formula  symmetry  method  electrons per atom (filled shells, Zn 3d)  band centre from the Fermi level (filled shells, Zn 3d) [eV]  electrons per atom (filled shells, Ga 4s)  band centre from the Fermi level (filled shells, Ga 4s) [eV]  electrons per atom (filled shells, Ga 4p)  band centre from the Fermi level (filled shells, Ga 4p) [eV]
ZnGa<sub>3</sub>Al<sub>3</sub>  P6<sub>3</sub>/m  r2SCAN  9.9  -7.86  1.2  -5.46  2.0  -4.56